- yttrium monobromide (space group #164), two-dimensional crystal, 1 monolayer: r2SCAN+D3(BJ) formation energy from the elements -1.45 eV/atom
- In₂ScAlO₆ (space group #187), In_Al⁰, supercell size: 40 atoms, reference: pure elements: DFT-PBEsol (remark: doubtful) E_f 3.68 eV
- carbon (space group #69), Hᵢ⁰, supercell size: 48 atoms, reference: pure elements: DFT (LDA) (remark: doubtful: it includes the strain energy of another functional's geometry) E_f 1.77 eV
- Si2N2O (space group Cmc21): DFT-PBE formation energy from the elements -1.61 eV/atom; vs experiment: formation enthalpy = -887.5 kJ/mol (sinoite, 298.15 K)
- Zn4CdS5 (space group I-4m2), Li substituting for Zn (site 1 of 2), 12.5% Li: DFT-PBEsol cell parameter a 3.831 angstrom, cell parameter along the c axis 27.57 angstrom, mean dopant-site bond length (CN = 4) 2.363 angstrom, ΔV_atom/V_atom -0.259 %
- W₂MoS₃Se₃ (space group #8): PBE+D3(BJ) (remark: doubtful) me* 0.55 m0
- HfSnO₄ (110) (space group #109), 9.6 Å thin film: DFT-r2SCAN average nearest-neighbor distance 2.008 angstrom, slab thickness between the outermost nuclei 9.220 angstrom, min. internuclear distance 1.962 angstrom
- cristobalite-like GeSe2 (space group I-42d), (110) surface, 10.2 Å film: optB86b-vdW electron affinity (EA) 4.77 eV
- Tl₃AsSeS₂ (space group #8): DFT-HSE06 calculated Eg 1.74 eV
- 1T-nickel ditelluride (101̄0), 10.0 Å thin film: DFT-PBE (remark: doubtful) mean density of states in a window of roughly ±0.2 eV centred on EF 0.519 states/eV per atom
- PbSi₃C₃Sn (space group #6): DFT-PBE average volume per atom 15.9 Å3/atom
- MgZnI₄ (space group #10), two-dimensional crystal, 1 monolayer: r2SCAN+rVV10 (remark: doubtful: it includes the strain energy of another functional's geometry) formation energy from the elements -1.09 eV/atom
- Co₂NiAl (space group #139): DFT-PBE cell parameter a 3.550 angstrom, cell parameter along the c axis 7.237 angstrom, crystallographic density Dx 7.410 g/cm³, average nearest-neighbor distance 2.511 angstrom, min. internuclear distance 2.511 angstrom
- Sn3ZnO4 (space group Pmm2), sheet, 3 layers: DFT (LDA) (remark: doubtful) electron affinity (EA) 3.23 eV
- Sn₂S₃Se (space group #46), Bi_Sn (next to 4 S and 2 Se), 1/8 substitution: r2SCAN+rVV10 (remark: doubtful: it includes the strain energy of another functional's geometry) ΔE_sub 1.22 eV
- BiSbSTe₂ (space group #160), two-dimensional crystal, 1 monolayer: LDA+SOC me* 0.08 m0